* amorphous InGaZnO4 with a low mass density of 5.24 g cm⁻³, O atom (bonded to 1 In, 1 Ga and 1 Zn; 3.08 Å from the defect) at an O vacancy holding one H (charge -1; as H on metal; the missing O was bonded to 1 Ga and 2 Zn; nearest metals Zn at 1.6 Å, Ga at 1.7 Å, Zn at 2.1 Å, Zn at 2.8 Å and Zn at 3.7 Å): r2SCAN (remark: not checked against measurements; a learned potential made the glass; it may ionize in a larger cell; metals trap two of the electrons, and in HSE06 such forms are almost never as stable as charge +1; without the cell's charged background, about 0.2 eV higher per unit of positive charge; with the core hole its sign may differ) initial-state oxygen 1s core-electron binding energy minus its mean value in the film without defects -0.44 eV, initial-state chemical shift of the O 1s XPS binding energy from the same atom's defect-free value 0.02 eV